Y2AsN in P4/mmm was studied in PET-OMat-S (machine-learned potential), where its formation energy equals -1.22 eV/atom.

Within r2SCAN+rVV10, In3GaP2Sb2 in Cm is found to have a theoretical band gap of 0.00 eV.